{"compound": "isolated system of one neutral nitrogen atom and one neutral rhodium atom", "system": "lowest state found, E(AB) − E(A) − E(B)", "method": "scalar-relativistic r2SCAN", "remark": "not checked against measurements", "V(r = 1 Å) [eV]": 29.18, "V(r = 1.1 Å) [eV]": 14.16, "V(r = 1.2 Å) [eV]": 5.535, "V(r = 1.3 Å) [eV]": 0.687, "V(r = 1.4 Å) [eV]": -1.930, "V(r = 1.5 Å) [eV]": -3.263}
{"compound": "amorphous SiO2 with 4.1 OH per nm²", "system": "tris(cyclopentadienyl)lanthanum adsorbed, 1.45 nm² cell", "method": "r2SCAN+rVV10", "remark": "one patch of a glass that a learned potential made; the slab has a lower form", "dipole moment change per cell upon adsorption (positive end outward = positive) [e Å]": -0.36, "zero-point energy (ZPE) contribution to the adsorption energy [eV]": 0.03, "entropy change on adsorption (harmonic approximation, 250 °C, 1 bar) [J/(mol K)]": -193}